DFT results

| formula | space group | method | result |
|---|---|---|---|
| Ba3Pd7Ag2 | R-3m, #166 | DFT-r2SCAN | 5p orbital population per Ba atom (occupied states) 6.0; Ba 5p-band center vs. EF (occupied states) -13.63 eV; 4d orbital population per Pd atom (occupied states) 9.5; Pd 4d-band center vs. EF (occupied states) -2.39 eV; 4d orbital population per Ag atom (occupied states) 9.9; Ag 4d-band center vs. EF (occupied states) -4.78 eV |
| BaLaTi2O6 | P4/mmm, #123 | r²SCAN+U | 5p orbital population per Ba atom (occupied states) 5.9; Ba 5p-band center vs. EF (occupied states) -13.76 eV; 5d orbital population per La atom (occupied states) 1.1; La 5d-band center vs. EF (occupied states) -5.97 eV; 4f orbital population per La atom (occupied states) 0.2; La 4f-band center vs. EF (occupied states) -4.73 eV |
| Er2Ni2In | P4/mbm | DFT-r2SCAN | 5d orbital population per Er atom (occupied states) 2.2; Er 5d-band center vs. EF (occupied states) -2.29 eV; 3d orbital population per Ni atom (occupied states) 8.9; Ni 3d-band center vs. EF (occupied states) -1.77 eV; 5s orbital population per In atom (occupied states) 1.1; In 5s-band center vs. EF (occupied states) -6.04 eV |
| RbCu(SeO4)2 | C2/m, #12 | DFT-r2SCAN | 4p orbital population per Rb atom (occupied states) 6.0; normalized first moment of the occupied Rb 4p projected density of states about the VBM -7.61 eV; 3d orbital population per Cu atom (occupied states) 9.0; normalized first moment of the occupied Cu 3d projected density of states about the VBM -2.71 eV; 4p orbital population per Se atom (occupied states) 1.4; normalized first moment of the occupied Se 4p projected density of states about the VBM -5.31 eV |